Calculated properties

When the etch step (*Ge)SiI3 + H2O(g) → *GeH + SiI3(OH)(g) (H2O breaking the last Si-Ge back bond) on (111) surface of germanium with every outermost atom terminated by a single hydrogen atom (lateral cell size: 1.25 nm²) is calculated with HSE06-D3(BJ)//r2SCAN+rVV10 with a ωB97M-V cluster correction (remark: r2SCAN+rVV10 missed its lab check on barriers), the activation barrier relative to the adsorbed reactants is 1.90 eV, the ΔE‡ measured from the separated reactants is 1.70 eV, the E_a,rev (from adsorbed products) is 2.29 eV and the overall energy barrier (largest increase from any state to a subsequent one, including desorption) is 1.90 eV.
We ran RPBE//r2SCAN+rVV10 on the etch step (*N)SiF3 + HF(g) + HF(g) → *NH + HF(g) + SiF4(g) (HF breaking the last Si-N back bond, with a second HF as the proton's relay; once the site has reacted with 2 HF; the site also has a dative bond) on Si3N4(0001) (β phase) covered by NH2 at 6.0 per nm² and NH at 6.0 per nm² (in-plane supercell area: 1.50 nm2) (remark: r2SCAN+rVV10 missed its lab check on barriers; a higher saddle may lie on the way; a lower path may exist; other bonds change too; the reference surface relaxed to a lower form; the saddle covers only a later part of the step) and found that its activation barrier relative to the adsorbed state is 2.12 eV.
We ran HSE06-D3(BJ)//r2SCAN+rVV10 with a CCSD(T) cluster correction on the etch step (*O)3SiF + H2O(g) → (*O)2SiF(OH) + *OH (H2O breaking the Si-O back bond; once the site has reacted with 1 HF) on bare α-quartz SiO2(0001), closed by siloxane bridges (1.44 nm² cell) (remark: r2SCAN+rVV10 missed its lab check on barriers) and found that its activation barrier relative to the adsorbed reactants is 1.52 eV, its ΔE‡ measured from the separated reactants is 1.28 eV, its E_a,rev is 1.08 eV and its overall E_a (max. rise from any state to a later state) is 1.52 eV.
When the reaction As-Se + NH3 → As-NH2 + H-Se of one molecule with one As-Se bond in As2Se3 with an amorphous structure (site selected as typical, As–Se distance 2.41 Å, first shell of 3 Se for the attacked As and 2 As for the leaving Se, As–Se–As = 94°) is calculated with rev-vdW-DF2 on r2SCAN+rVV10 geometries (remark: barely checked against measurements; a learned potential made the glass; other bonds change too; probably about 0.2 eV too low, to judge by coupled cluster on molecules; includes the molecule's move from another atom, where it may react more easily; a higher saddle may lie on the way), the energy barrier relative to the most stable pre-reaction complex at the bond is 1.79 eV.
We ran rev-vdW-DF2//r2SCAN+rVV10 on the etch step *Zn + *OH + HF(g) + H2O(g) → *Zn-F + H2O(g) + H2O(g) (HF turning OH into H2O, with H2O as the proton's relay) on hydroxylated wurtzite ZnO(0001) (5.6 nm⁻² bridging OH) (lateral cell size: 1.08 nm²) (remark: not checked against measurements; a higher saddle may lie on the way; other bonds change too; the polar slab has an unscreened field; the saddle covers only a later part of the step) and found that its E_act (measured from the beginning of the reaction pathway) is 0.33 eV and its ΔE‡ measured from the separated reactants is -2.19 eV.
When the reaction O-H* + Sn(NMe2)4 → O-Sn(NMe2)3* + HNMe2 (first ligand exchange) on hydroxylated β-Ga2O3(010), with 5.8 terminal OH and 5.8 bridging OH per nm² (1.37 nm² cell) is calculated with r2SCAN+rVV10 (remark: this method missed its lab check on barriers; a lower path may exist), the energy barrier relative to the adsorbed reactants is 0.37 eV, the E(TS) − E(separated reactants) is -1.34 eV and the activation barrier for the reverse reaction, starting from the adsorbed products is 0.58 eV.
When the reaction O-H* + B(OiPr)3 → O-B(OiPr)2* + iPrOH (first ligand exchange) on hydroxylated α-phase Al2O3(0001) at 15.3 bridging OH per nm² (computational cell spanning 1.37 nm^2) is calculated with HSE06-D3(BJ)//r2SCAN+rVV10 (remark: r2SCAN+rVV10 missed its lab check on barriers; a higher saddle may lie on the way; a lower path may exist), the energy barrier relative to the adsorbed reactants is 1.40 eV, the E(TS) − E(separated reactants) is 0.39 eV, the activation barrier for the reverse reaction, starting from the adsorbed products is 1.33 eV and the overall energy barrier including desorption (largest rise from any state to a subsequent one) is 1.40 eV.
We ran r2SCAN+rVV10 on the reaction WF6 → WF5* + F* (dissociative adsorption) on bare monoclinic WO3(001) (1.08 nm² cell) (remark: this method missed its lab check on barriers) and found that its activation barrier relative to the adsorbed state is 0.42 eV, its apparent barrier referenced to separated reactants is -0.26 eV, its E_a,rev is 0.32 eV and its energetic span of the reaction path (largest rise from any state to a later one) is 0.42 eV.